DFT results

According to WC, diamond-cubic Ge in Fd-3m, cubic has an electronic density of states near the Fermi level (within about 0.2 eV) of 0.022 states/eV per atom.

According to AM05, Mo₃Co₃Ag₂ in Pmm2, orthorhombic has an electronic density of states near the Fermi level (within about 0.2 eV) of 1.098 states/eV per atom, a DOS spin polarization near EF of -23.44 % and a largest single-site spin moment (m_max) of 1.419 Bohr magnetons.

According to HSE06, InGaAsSb in P4/mmm, tetragonal has an electronic density of states near the Fermi level (within about 0.2 eV) of 0.449 states/eV per atom and a ⟨vF⟩ of 9.620 10⁵ m/s.

According to HLE17, Au₄Ag₂Cd₃ in C2/m, monoclinic (-0.8% biaxial strain in the (010) plane) has an electronic density of states near the Fermi level (within about 0.2 eV) of 0.284 states/eV per atom.

At the PBEsol level, WPt₅Pd₂ in Fmmm, orthorhombic shows an electronic density of states near the Fermi level (within about 0.2 eV) of 0.869 states/eV per atom.

According to PBEsol, AuZn₂Pb in P4/mmm, tetragonal has an electronic density of states near the Fermi level (within about 0.2 eV) of 0.365 states/eV per atom, a ⟨vF⟩ of 10.38 10⁵ m/s, a c11 of 83.88 GPa, a c12 of 73.92 GPa, a c13 of 64.46 GPa and a c33 of 76.62 GPa.

According to AM05, Mn₃Si₂ in R-3m, rhombohedral has an electronic density of states near the Fermi level (within about 0.2 eV) of 1.011 states/eV per atom, a DOS spin polarization near EF of 51.18 % and a largest single-site spin moment (m_max) of 0.908 Bohr magnetons.

According to BLYP, TiTaPt₂AlCu₃ in Pmm2, orthorhombic (-3% biaxial strain in the (001) plane, other dimensions held) has an electronic density of states near the Fermi level (within about 0.2 eV) of 0.622 states/eV per atom.

According to r2SCAN, ZrTa3Pt2Ge4 in Cm (+1% uniaxial strain along [001]) has an electronic density of states near the Fermi level (within about 0.2 eV) of 0.341 states/eV per atom, a strain energy per atom of 0.599 meV atom⁻¹ and a σ_uniaxial (tensile > 0) of 1.283 GPa.

According to rMS-RPBEl, ZrNiGe₄ in P4/mmm, tetragonal (+2% biaxial strain in the (001) plane, other dimensions held) has an electronic density of states near the Fermi level (within about 0.2 eV) of 0.451 states/eV per atom.

At the PBEsol level, PtPdSi in Amm2, orthorhombic (+1.5% uniaxial strain along [100]) shows an electronic density of states near the Fermi level (within about 0.2 eV) of 0.216 states/eV per atom, a strain energy per atom of 0.787 meV atom⁻¹ and a σ_uniaxial (tensile > 0) of 1.056 GPa.

According to r2SCAN+SOC, MgYRh2Sn2 in P-3m1 has an electronic density of states near the Fermi level (within about 0.2 eV) of 0.439 states/eV per atom.

At the PBEsol level, SrCd₂InGe in I4mm, tetragonal shows an electronic density of states near the Fermi level (within about 0.2 eV) of 0.228 states/eV per atom.

According to PBEsol, Rh7Sn3 in C2/m (at 6 GPa) has an electronic density of states near the Fermi level (within about 0.2 eV) of 0.622 states/eV per atom.

At the BEEF-vdW level, Ge₃Sn₄C₃ in R3m, rhombohedral (at 10 GPa) shows an electronic density of states near the Fermi level (within about 0.2 eV) of 0.267 states/eV per atom.

At the r2SCAN level, NbW₄Mo₂ in Cm, monoclinic (+3% biaxial strain in the (001) plane, other dimensions held) shows an electronic density of states near the Fermi level (within about 0.2 eV) of 0.387 states/eV per atom, a strain energy per atom of 53.34 meV atom⁻¹ and a ⟨σ∥⟩ (tension positive) of 16.75 GPa.